YAG (Y3Al5O12) [Ia-3d], P_Y | r2SCAN | shortest P–O bond length, q = -2: 2.00 Å | off-centre displacement of the P atom at charge -2: 0.99 Å